Calculated properties

| compound | space group | case | functional | remark | formation energy [eV per atom] |
|---|---|---|---|---|---|
| ordered GaP0.5As0.5 | P21/m | - | PET-OMAD-S (machine-learned potential) | - | -0.22 |
| ordered AgSe0.5S1.5 | Cc | - | r2SCAN | - | -0.02 |
| Pd3InSn2 | Cmcm | - | AM05 | doubtful: it includes the strain energy of another functional's geometry | -0.44 |
| InGaSe3 | Cmc21 | isolated sheet, number of layers: 1 | HSE06+D3(BJ) | doubtful: it includes the strain energy of another functional's geometry | -0.59 |
| L12 VPd3 | - | - | BEEF-vdW | doubtful: it includes the strain energy of another functional's geometry | -0.18 |
| AgNi3PdSn | R3m | - | PET-OMat-S (machine-learned potential) | - | 0.00 |
| Cu4AlGa3Se2Te6 | P1 | - | MACE-MPA-0 (machine-learned potential) | - | -0.35 |
| AgHg3SbO6 | R-3c | - | SCAN+rVV10 | - | -0.76 |
| CoNiCu | P4/nmm | - | LDA | doubtful: it includes the strain energy of another functional's geometry | 0.02 |
| ordered PbS0.25Se0.75 | Pmm2 | - | LDA | doubtful: it includes the strain energy of another functional's geometry | -0.53 |
| TaNb4Ti2C7 | R-3m | - | MACE-MPA-0 (machine-learned potential) | - | -0.66 |
| Pt12SiGe3 | Cm | - | PET-OMat-S (machine-learned potential) | - | -0.36 |
| FrNa2SbS4 | I-42m | - | r2SCAN | - | -1.00 |
| BaPtBi3 | Pmn21 | - | r2SCAN+D3(BJ) | - | -0.55 |
| CsRb3Tl2Cl10 | Pmm2 | - | r2SCAN | - | -1.58 |
| In2Ga2STe3 | R3m | - | SevenNet-l3i5 (machine-learned potential) | - | -0.28 |